Computed values

A Zn atom (bonded to 4 O; to 5 O without the defect; 3.56 Å from the defect) at an O vacancy holding one H (charge -1; as H on metal; the missing O was bonded to 2 In and 1 Ga; nearest metals In at 2.0 Å, In at 2.1 Å, Ga at 2.1 Å, Zn at 2.7 Å and Zn at 3.2 Å) in a-InGaZnO (In:Ga:Zn = 2:1:1) was studied in r2SCAN (remark: such values missed their lab check; a learned potential made the glass; it may ionize in a larger cell; metals trap two of the electrons, and in HSE06 such forms are almost never as stable as charge +1), where its ⁶⁷Zn quadrupole coupling C_Q (eQV_zz/h) equals 38.6 MHz and its electric field gradient asymmetry parameter equals 0.31.
A C–N defect pair (CGe–NGe) in Ge (net spin 0 μB at charge -1 and 1 μB at charge -2, in a metastable form at charge -1) was studied in HSE06 (remark: it has rearranged away from the named sites; one charge is never the lowest (negative U); depends on the cell's size; such energies were too low in their lab check), where its vertical emission energy for recombination of a conduction band electron with the defect in charge state -1 equals 0.27 eV, its vertical photoionization energy for electron emission from charge state -2 equals 0.45 eV, its vertical luminescence energy for valence-band hole capture, initial defect charge -2 equals 0.34 eV and its optical ionization energy (vertical) for hole detrapping from charge -1 equals 0.52 eV.
Within DD-PBE0 on r2SCAN geometries, an Mg atom inserted into amorphous HfO2 (charge +2, Fermi level at mid-gap, mean over cells' lowest sites) (remark: not checked against measurements; a learned potential made the glass; the glass settled further in some cells) is found to have an E_sol vs. isolated Mg atom of -4.52 eV.
gaseous SiMe3(tBu) (name: (tert-butyl)trimethylsilane) was studied in G0W0@ωB97X-D3(BJ)//ωB97X-D3(BJ), where its negative of the energy of occupied level 7 relative to vacuum, counted from the highest, degenerate levels grouped equals 14.4 eV, its negative of the energy of occupied level 8 relative to vacuum, counted from the highest, degenerate levels grouped equals 14.9 eV, its negative of the energy of occupied level 9 relative to vacuum, counted from the highest, degenerate levels grouped equals 15.0 eV, its negative of the energy of occupied level 10 relative to vacuum, counted from the highest, degenerate levels grouped equals 16.1 eV and its negative of the energy of occupied level 11 relative to vacuum, counted from the highest, degenerate levels grouped equals 18.3 eV.
the reaction 7 Al(CH3CH(CH2)CH3)3(g) + 2 Ni(CH2CHCH2)2(g) → Ni2Al3(s) + 4 Al(CH3CH(CH2)CH3)2(CH2CHCH2)(g) + 13 CH3C(CH2)CH3(g) + 13/2 H2(g) was studied in RPBE//rev-vdW-DF2 (remark: this method missed its lab check, putting depositions too far uphill), where its electronic energy of reaction equals 2.27 eV, its Gibbs free energy of reaction at 200 °C and 1 bar partial pressure of each gas equals -9.68 eV, its Gibbs free energy of reaction at 300 °C and 1 bar partial pressure of each gas equals -11.80 eV and its Gibbs free energy of reaction at 400 °C and 1 bar partial pressure of each gas equals -13.93 eV.
Within RPBE at r2SCAN's lattice, a C–H defect pair (C_As–H_i) in CuAu-I ordered GaInAs2 [P-4m2, #115] (In and Ga in alternate (001) planes (the real alloy is mostly random), charge 0, Cs symmetry) (remark: the structure may be metastable in r2SCAN) is found to have a defect bond length d_C-H from a single-k-point calculation in the 64-site supercell of 1.111 Å.
A W–O defect pair (W_In–O_i) in ZnGaInO4 [P2/m, #10] (with its cations ordered, on the In site with 6 O neighbours at a mean 2.19 Å, net spin 1 μB at charge +2 and 0 μB at charge +1, in a metastable form at charge +2) was studied in HISS (remark: one charge is never the lowest (negative U); such values missed their lab check), where its relaxation energy in charge state +2, from the equilibrium geometry of charge state +1 equals 1.57 eV, its Huang–Rhys S of the final charge state +2 after a vertical transition at the geometry of charge state +1 equals 76, its effective phonon energy ħΩ in charge state +2, along the +2/+1 configuration coordinate equals 18 meV, its relaxation energy in charge state +1, from the equilibrium geometry of charge state +2 equals 1.87 eV, its Huang–Rhys S of the final charge state +1 after a vertical transition at the geometry of charge state +2 equals 76 and its effective phonon energy ħΩ in charge state +1, along the +2/+1 configuration coordinate equals 22 meV.
GaN (P63mc) with Sn on 1.39% of the N sites (6.1×10²⁰ cm⁻³) (periodic array of neutral dopants, at the undoped r2SCAN lattice, no spin-orbit coupling) was studied in LAK on r2SCAN geometries (remark: not checked against measurements), where its computed VBM-referenced mean energy of the in-gap impurity band (IB) for majority spin equals 1.23 eV, its computed energy of the in-gap impurity band bottom in the majority-spin channel with respect to the valence band edge equals 1.14 eV, its computed upper edge of the majority-spin impurity band in the gap, measured from the valence band maximum equals 1.29 eV, its occupancy of the majority-spin in-gap impurity band equals 100 %, its projection of the spin-up (majority) in-gap impurity band onto the Sn atom equals 34 % and its fraction of the majority-spin in-gap impurity band localized on the nearest neighbors of Sn equals 22 %.
the product complex (PC) for the abstraction RuF5(g) + GeH3(g) → RuF4(g) + GeH3F(g) (quintet) was studied in ωB97X-D3(BJ), where its entropy relative to the separated reactants at 298 K and 1 bar equals -126.6 J/(mol K), its Hirshfeld charge of the first reactant fragment equals -0.35 e and its summed atomic spin populations Σρ_spin of the reactant 1 fragment equals 3.99.
a lone Pb ad-atom directly on InP(110), with no layer in between was studied in transition-state theory on r2SCAN+rVV10 (remark: this method missed its lab check on barriers), where its single-path hopping rate in the second most favourable direction at 25 °C equals 0.00010 s⁻¹, its single-path hopping rate in the second most favourable direction at 100 °C equals 0.18 s⁻¹, its single-path hopping rate in the second most favourable direction at 250 °C equals 920 s⁻¹ and its single-path hopping rate in the second most favourable direction at 400 °C equals 100000 s⁻¹.
chlorine incorporated in place of oxygen in an amorphous In-Ga-O network (In-to-Ga ratio of 1 to 2) (mean over sites) was studied in HISS (remark: a learned potential made the glass; not checked against measurements; some of its traps are shallow in r2SCAN, and may ionise in a larger cell), where its (+/-) defect level below the bottom of the conduction band equals -0.27 eV.
Within r2SCAN+rVV10, atomic N adsorbed on chlorinated α-Al2O3(0001), with 5.1 terminal Cl and 5.1 bridging OH per nm² (coverage 0.73 per nm²) (remark: not checked against measurements; at best metastable, as a reacted form is lower in r2SCAN+rVV10) is found to have an energy of adsorption, negative when adsorption is favorable of -0.08 eV and an adsorption energy E_ads, with ½ E(N2) as the adsorbate reference of 4.72 eV.